When Zr substituting for Ni at the Σ3 (111)[1-10] symmetric tilt grain boundary in NiAl with the CsCl structure (lowest-energy site, one solute atom per 0.57 nm²) is calculated with DFT (r2SCAN), the nearest Ni neighbour distance from the Zr solute is 2.59 Å, the nearest Al neighbour distance from the Zr solute is 2.69 Å, the q_Bader of the Zr solute is 1.15 e and the Voronoi cell volume of the Zr solute is 14.3 Å^3.